Computed values

Task: estimate the PBE+SOC result for BaY2Zr in P-6m2.
Answer: calculated band gap 0.00 eV